(111) Cu surface, 16.4 Å thick film | PW91 | electronic DOS in a window of about ±0.2 eV centered on the Fermi energy 0.309 states/eV per atom
Cu3Co (Pm-3m, No. 221) | revPBE | electronic DOS in a window of about ±0.2 eV centered on the Fermi energy 0.933 states/eV per atom | Fermi velocity averaged over the Fermi surface 2.373 10⁵ m/s | spin polarization near E_F -70.34 % | maximum local spin moment 1.314 μ_B
SnCuO2 (P4mm), sheet, 2 layers | r2SCAN (remark: doubtful) | electronic DOS in a window of about ±0.2 eV centered on the Fermi energy 0.240 states/eV per atom
NiCoSi2, (110) surface slab, film thickness ca. 9 Å, Miller indices {110} in the underlying tetragonal lattice, Fe substitution at the outermost Co positions | r2SCAN | electronic DOS in a window of about ±0.2 eV centered on the Fermi energy 0.523 states/eV per atom | spin polarization near E_F -45.34 % | maximum local spin moment 2.180 μ_B
(10-10) hcp Al surface (P6_3/mmc, No. 194), 9.8 Å thick film | PBE | electronic DOS in a window of about ±0.2 eV centered on the Fermi energy 0.497 states/eV per atom
(100) TiHfN surface (Pmn2_1, No. 31), 6.3 Å thick film | BLYP | electronic DOS in a window of about ±0.2 eV centered on the Fermi energy 0.973 states/eV per atom
ZnAl2 (P-3m1), (10-10) surface, 7.3 Å film | PBEsol | electronic DOS in a window of about ±0.2 eV centered on the Fermi energy 0.429 states/eV per atom
Co4Pt2Ni (C2/m), (100) surface, 4.2 Å film | optB88-vdW | electronic DOS in a window of about ±0.2 eV centered on the Fermi energy 1.346 states/eV per atom | spin polarization near E_F -73.41 % | maximum local spin moment 1.907 μ_B